Computed values

r2SCAN+rVV10 run on Si(100)-(2×1), with one Br on each dimer atom, etch step (*Si)2SiBr2 + Br2(g) → (*Si)SiBr3 + *SiBr (Br2 breaking the Si-Si back bond; once the site has reacted with 1 Br2), 1.18 nm² cell (remark: includes the strain of a crowded layer; one ligand starts as a bridge to another atom) finished: zero-point vibrational energy correction to the adsorption energy before reaction = 0.01 eV